Formula; Space group; Theory; Energy relative to the composition-weighted average of Pb2SeTe and Sn2SeTe in their Pmm2 forms [meV per atom]
PbSnSeTe; #5; rMS-RPBEl; 2.391
Pb3SnSe2Te2; #42; DFT-r2SCAN; -0.782